First-principles data

When keatite (SiO2) is calculated with PBE0, the magnetic moment per atom is 0.00 μB/atom.

We ran r2SCAN+rVV10 on NiAlAsSe (P4/nmm, No. 129) and found that its magnetic moment per atom is 0.00 μB/atom.

We ran r2SCAN on Sr2Be3Sc2B2O11 (I-4m2, No. 119) and found that its magnetic moment per atom is 0.00 μB/atom.

When CaIr3 (R3m) is calculated with r2SCAN, the magnetic moment per atom is 0.00 μB/atom.